compound & symmetry & system & theory & remark & result \\
\hline
cesium palladium fluoride (CsPd2F5) & #74 & +2.25% (001) biaxial strain, out-of-plane dimension fixed & PBE & - & average DOS within approximately ±0.4 eV of the Fermi level 0.546 states/eV per atom; strain-induced change in total energy 4.171 meV/atom; ⟨σ_∥⟩ (tension positive) 1.710 GPa \\
HfTa3Se8 & I-42m & - & PBE & doubtful & average DOS within approximately ±0.4 eV of the Fermi level 0.786 states/eV per atom \\
W2Nb2S7Se & #6 & - & PBE & - & average DOS within approximately ±0.4 eV of the Fermi level 0.430 states/eV per atom \\
Si7C3Ge4 & Imm2 & at 10 GPa & PBEsol & - & average DOS within approximately ±0.4 eV of the Fermi level 0.136 states/eV per atom \\
titanium niobium nitride (Ti2NbN3) & #65 & - & r2SCAN & - & average DOS within approximately ±0.4 eV of the Fermi level 0.398 states/eV per atom \\
hafnium zirconium niobium oxide (HfZrNb2O8) & #8 & - & PBE & doubtful & average DOS within approximately ±0.4 eV of the Fermi level 0.532 states/eV per atom \\
ordered Cd0.5Mg0.5Te & #47 & in the CdMnTe2 lattice & PW91 & doubtful & average DOS within approximately ±0.4 eV of the Fermi level 0.207 states/eV per atom \\
zirconium tantalum carbide (ZrTa7C8) & #139 & biaxially strained by +2.4% in the (001) plane & PBEsol & - & average DOS within approximately ±0.4 eV of the Fermi level 0.306 states/eV per atom; strain-induced change in total energy 29.98 meV/atom; ⟨σ_∥⟩ (tension positive) 17.03 GPa \\
VSn3S8 & P2/m & -2.4% uniaxial strain along [010], other dimensions held & PBEsol & - & average DOS within approximately ±0.4 eV of the Fermi level 0.316 states/eV per atom; spin polarization P close to the Fermi level 42.30 %; max. atomic spin moment m_s 0.684 μ_B \\
In6Sb5N & #157 & biaxially strained by -2.4% in the (0001) plane & SCAN & - & average DOS within approximately ±0.4 eV of the Fermi level 0.097 states/eV per atom \\
Ti4TaW3C4 & Cm & +3% biaxial strain in the (001) plane & PBEsol & - & average DOS within approximately ±0.4 eV of the Fermi level 0.656 states/eV per atom; strain-induced change in total energy 21.64 meV/atom; ⟨σ_∥⟩ (tension positive) 9.267 GPa \\
CaPtGa & Pnma & +2% uniaxial strain along [100], other dimensions held & PBEsol & - & average DOS within approximately ±0.4 eV of the Fermi level 0.542 states/eV per atom; strain-induced change in total energy 2.960 meV/atom; axial stress under uniaxial loading (tensile positive) 2.236 GPa \\